First-principles data

With r2SCAN meta-GGA, we obtain for GdMgPt in #189 a formation energy of -0.97 eV/atom.

Calculations on KNaCoBr4 in #11 with r2SCAN+U+rVV10 yield a Curie Weiss temperature of -5.7 K.

With r2SCAN meta-GGA, we obtain for Rb3Ca2BiO6 in #12 an elastic constant (C46) of 5.3 GPa.

Calculations on C14H18Cl3NO2S in #4 with HSE06 hybrid DFT yield a theoretical band gap of 4.83 eV.

Calculations on CuSbSe3 in #36 with r2SCAN+rVV10 yield a permittivity at 633 nm (ε1) of 1.3 and a permittivity at 633 nm (ε2) of 7.9.

Calculations on ZrTi3 in Pmm2 with r2SCAN meta-GGA yield a width of hyperbolic range of 0.00 eV and a mean interband ε2 from 800 to 2500 nm of 44.

Calculations on RuCuZnGa in #216 with r2SCAN meta-GGA yield an electrons per atom (filled shells, Ga 4s) of 1.2, a band centre from the Fermi level (filled shells, Ga 4s) of -7.80 eV, an electrons per atom (filled shells, Ga 4p) of 2.6 and a band centre from the Fermi level (filled shells, Ga 4p) of -4.33 eV.

Calculations on Ba7Ta3O15 in P1 with r2SCAN meta-GGA yield a shear modulus of 31.3 GPa, a Young's modulus of 83.2 GPa, a Poisson ratio of 0.33, a density of 6.97 g/cm³, a hydrostatic bulk modulus of 81.8 GPa and a universal anisotropy index of 0.51.

Calculations on FePd3Pt4 in #12 with r2SCAN meta-GGA yield an electrons per atom (filled shells, Fe 3d) of 6.4, a band centre from the Fermi level (filled shells, Fe 3d) of -3.87 eV, an electrons per atom (filled shells, Pd 4d) of 9.3, a band centre from the Fermi level (filled shells, Pd 4d) of -2.80 eV, an electrons per atom (filled shells, Pt 5d) of 9.0 and a band centre from the Fermi level (filled shells, Pt 5d) of -3.43 eV.

With r2SCAN meta-GGA, we obtain for ScMgAgAu in #216 an elastic constant (C11) of 122 GPa, an elastic constant (C12) of 80.4 GPa and an elastic constant (C44) of 53.1 GPa.

Calculations on Ca3Cu2Ga3 in Cmcm with r2SCAN meta-GGA yield a volume of 21.0 Å³/atom.

With r2SCAN meta-GGA, we obtain for MnFeSb in #216 an interband ε2 (0.5 eV) of 18, an interband ε2 (0.75 eV) of 7.8, an interband ε2 (1 eV) of 12, an interband ε2 (1.25 eV) of 14, an interband ε2 (1.5 eV) of 16 and an interband ε2 (2 eV) of 13.

Calculations on La5CoZn2 in #55 with r2SCAN meta-GGA yield an electrons per atom (filled shells, Zn 3d) of 9.9 and a band centre from the Fermi level (filled shells, Zn 3d) of -7.07 eV.

With r2SCAN meta-GGA, we obtain for CaPtGa2 in #63 an interband ε2 (3 eV) of 10 and an interband ε2 (5 eV) of 6.0.

With r2SCAN+rVV10, we obtain for Sr2ScO3Br in #129 an electrons per atom (filled shells, Sc 3d) of 1.3, a band centre from the valence band top (filled shells, Sc 3d) of -2.05 eV, an electrons per atom (filled shells, O 2p) of 5.2, a band centre from the valence band top (filled shells, O 2p) of -1.47 eV, an electrons per atom (filled shells, Br 4p) of 5.7 and a band centre from the valence band top (filled shells, Br 4p) of -2.08 eV.

Calculations on Mn5Co6Ge in #71 with r2SCAN meta-GGA yield a mean Bader basin volume (Mn) of 10.4 Å³, a mean Bader basin volume (Co) of 12.1 Å³ and a mean Bader basin volume (Ge) of 13.2 Å³.